* Au$_9$K$_2$Mg [Pmmm, no. 47]: r2SCAN theoretical E$_g$ 0.0 eV